{"compound": "LiZrCu4 intermetallic", "space_group": "F-43m, No. 216", "method": "optB88-vdW", "volume [Å3/atom]": 14.2}